- GeSi3C3Sn in P3m1, no. 156, -2% uniaxial strain along [0001]: rMS-RPBEl V/N 14 Å³/atom
- ordered Ta0.5Nb0.5W in Pmmm, no. 47, -1.5% biaxial strain in the (001) plane: vdW-DF-cx V/N 16 Å³/atom